DFT results

When the reaction O-H* + Hf(OiPr)4 → O-Hf(OiPr)3* + iPrOH (Hf(OiPr)4 = tetraisopropoxohafnium) on β-Si3N4(0001) slab carrying 6.0 OH and 6.0 NH surface groups per nm² (1.50 nm² surface unit cell) is calculated with optB88-vdW//r²SCAN+rVV10 (remark: not checked against measurements; the slab has a lower form), the reaction energy (from the separated reactants to the adsorbed products) is -1.88 eV, the reaction energy (from the separated reactants to the separated products) is -0.95 eV and the desorption energy of the gaseous product is 0.93 eV.

When the reaction O-Hf(NEtMe)3* + N2H4 → O-Hf(NEtMe)2(NHNH2)* + HNEtMe (co-reactant's ligand exchange; following O-H* + Hf(NEtMe)4 → O-Hf(NEtMe)3* + HNEtMe; the grafted Hf is bonded to one O and one OH of the surface) on silanol-terminated SiO2(101) in the α-cristobalite structure, αOH = 4.9 OH/nm² (single silanols only) (surface cell area 1.63 nm²) is calculated with HSE06-D3(BJ)//r²SCAN+rVV10 (remark: not checked against measurements; other bonds change too), the reaction energy (from the separated reactants to the separated products) is -1.26 eV and the reaction energy (from the separated reactants to the adsorbed products, before desorption) is -1.16 eV.

We ran RPBE//rev-vdW-DF2 on the decomposition of surface-bound CH3CH2CHC to surface-bound CH3CHCHC and hydrogen adatom on Ru(10-11) and found that its activation barrier from the adsorbed reactant is 0.36 eV.

We ran DD-PBE0 on N occupying the oxygen site in underdense a-InGaZnO4 (ρ = 4.75 g cm⁻³) (on O site, pre-defect bond distances 1.86 Å to Ga and 1.96/2.00/2.07 Å to Zn) (remark: a learned potential made the glass; not checked against measurements, and a related check on crystals missed; a single hole may be bound too weakly; one site in one model) and found that its effective correlation energy U is 0.33 eV.

We ran HSE06-D3(BJ)//r²SCAN+rVV10 on the reaction [C4H9O3P]H* + Hf(NMe2)4 → [C4H9O3P]Hf(NMe2)3* + HNMe2 (Hf(NMe2)4 = tetrakis(dimethylamido)hafnium) at a full inhibitor layer of butylphosphonic acid (bound by BuPO3H2 + OH* → PC4H10O3* + H2O; 4.7 per nm²) on amorphous Ta2O5 with 4.7 OH per nm² (1.27 nm² cell) (remark: not checked against measurements; one patch of a glass that a learned potential made; the separated products may be too high; the slab has a lower form) and found that its reaction energy (from the separated reactants to the separated products) is 0.21 eV.

We ran r2SCAN on an O atom (bonded to 4 Zn; 3.00 Å from the defect) at an O vacancy holding one H (charge +1; as H on metal; the missing O was bonded to 1 In and 4 Zn; nearest metals Zn at 1.8 Å, Zn at 2.2 Å, In at 2.2 Å, Zn at 2.6 Å and Zn at 2.7 Å) in a-In-Zn-O (cation ratio In:Zn = 1:5) (remark: not checked against measurements; a learned potential made the glass; without the cell's charged background, about 0.2 eV higher per unit of positive charge; with the core hole its sign may differ) and found that its initial-state O 1s binding-energy shift (relative to its element's mean in the defect-free film) is -0.02 eV and its initial-state O 1s binding-energy shift (relative to the same atom without the defect) is -0.12 eV.

We ran ωB97M-V//ωB97X-D3(BJ) on the gas-phase dissociation ZnMe(OSiH3) → ZnMe + SiH3O (remark: not checked against measurements) and found that its bond dissociation energy at 0 K is 4.66 eV.

When an O atom (bonded to 2 In, 1 Ga and 1 Zn at 1.88 to 2.44 Å) in amorphous In-Ga-Zn oxide (In:Ga:Zn = 1:1:2) (defect-free, quenched sample 5) is calculated with r²SCAN with semicore states (remark: such values missed their lab check; a learned potential made the glass), the quadrupole coupling C_Q of ¹⁷O is -3.19 MHz.

When an unsupported (100) slab of rutile TiO2 (space group P42/mnm) containing 6 cation layers (5 adsorbed H2O per face in a 2×2 cell (54 Å²)) is calculated with one-shot HSE06 on r²SCAN+rVV10 orbitals and geometries (remark: not checked against measurements; some molecules are loosely bound and turn easily; sensitive to the arrangement of H; one-shot gaps come out too wide in this compound; the k-mesh can miss a band edge), the electron affinity (from the bulk band edge, mean of both faces) is 3.17 eV.

When the point defect K_Si in tetragonal GeSi3 [P-4m2] (ordered alloy, host site 2g (neighbors: 2 × Si, 2 × Ge, ⟨d⟩ = 2.38 Å)) is calculated with r²SCAN with HSE06 band edges (remark: this method missed its lab check on levels), the zero phonon line (electron capture at charge +1) is 0.65 eV.

When the hydrolysis of the Si-Si bond in Si(SiH3)(OH)F-SiH3 (a cluster model of silicon) in aqueous solution (associative route in pure H₂O, 3 explicit waters in addition to the reactants) is calculated with r²SCAN-D4/SMD//B3LYP-D4 (remark: this method missed its lab check; the change with temperature is unreliable), the log10 of the Eyring rate per bond in s⁻¹ (80 °C, in pure water) is 0.7 and the log10 of the Eyring rate per bond in s⁻¹ (160 °C, in pure water) is 1.4.

When V_Al–Mg_Al in AlN (most stable configuration on the diffusion path) is calculated with PBEsol (remark: the pair may not be bound; a rival form or path lies close; not checked against measurements), the relaxation volume (charge -4, Fermi level at the valence band top) is 12.6 Å³ and the relaxation volume (charge -4, Fermi level at the conduction band bottom) is -13.8 Å³.

We ran B3LYP-D4/C-PCM on the third transition state in the aqueous oxidation of the Ge-Ge bond of GeH(GeH3)(OH)-GeH3 (a cluster model of germanium) by peracetic acid (3 further explicit waters, etchant at 1 mol/L, multistep oxidation; at this point: Ge-O forms, Ge-Ge breaks and O-O breaks) and found that its Ge-Ge distance (bond to the leaving group) is 2.581 Å and its magnitude of the imaginary frequency is 504 cm-1.

When anatase TiO2 with 2 Ga for Ti and 1 Mo for Ti in 8 formula units (lowest arrangement found, stress-free, space group Cm, the ideal anatase cell's axes a ≤ b, single domain at 0 K and fixed strain) is calculated with PBEsol (remark: the same calculation in r2SCAN+rVV10 missed its lab check), the permittivity between fields of ±1 MV/cm (along b) is 45.3, the polarization induced by 1 MV/cm (along b, in the stiffer sense) is 3.85 μC/cm², the energy density stored at 1 MV/cm (along b, in the stiffer sense) is 1.89 J/cm³, the polarization induced by 1 MV/cm (along b, in the softer sense) is 4.00 μC/cm² and the energy density stored at 1 MV/cm (along b, in the softer sense) is 1.98 J/cm³.

When a rutile cell of 8 TiO2 formula units in which hafnium replaces 1 of the titanium atoms ((001)-oriented film under +2% biaxial strain, space group P1, axes of the ideal rutile cell with a ≤ b) is calculated with PBEsol (remark: not checked against measurements; functionals disagree on how polar it is; undoped rutile TiO2 comes out much too soft; includes local shifts around the defects), the mean polar displacement of Ti along a is 0.040 Å, the mean polar displacement of Ti along b is 0.022 Å and the mean polar displacement of Ti along c is 0.001 Å.

When polar orthorhombic (Pca21) HfO2 with Ca on 3.12% of the cation sites and compensating vacancies on 1.56% of the O sites ((001) film at +3% biaxial strain, one quasi-random Hf31CaO63 cell, uniform polarization reversal through the tetragonal structure) is calculated with PBEsol (remark: not checked against measurements; the tetragonal structure is no minimum here, so the path may pass by others), the energy of the reversed state relative to the start, with the dopants left in place is 9.5 meV per formula unit and the spontaneous polarization (half the charge switched along c) is 38.0 μC/cm².